Calculated properties

With Tersoff (force field), we obtain for trigonal GeSi2 (P-3m1) (ε_biax = +2.4% in the (0001) plane) a volume of 21.6 Å³ per atom.
With optB88-vdW, we obtain for SrScIr2Ga2 (P-3m1) a volume of 20.5 Å³ per atom.
Calculations on orthorhombic Ca2TaO3 (Immm) (at 8 GPa) with DFT-PBEsol yield a volume of 11.5 Å³ per atom.
With DFT-PBEsol, we obtain for tetragonal Mo2Ni (I4/mcm) (ε_biax = +0.8% in the (001) plane) a volume of 13.8 Å³ per atom.
With HSE06+D3, we obtain for C4H6O2Te2 (P-1) a volume of 13.5 Å³ per atom.
With MACE-MPA-0 (machine-learned potential), we obtain for tetragonal PtNi4 (I4/m) (ε_biax = +0.8% in the (001) plane) a volume of 12.0 Å³ per atom.
Calculations on Ge3C (Imm2) with r²SCAN+rVV10 yield a volume of 16.9 Å³ per atom.
With GFN1-xTB (tight binding), we obtain for trigonal InAl3As2P2 (P3m1) (-1% uniaxial deformation along [11-20]) a volume of 22.6 Å³ per atom.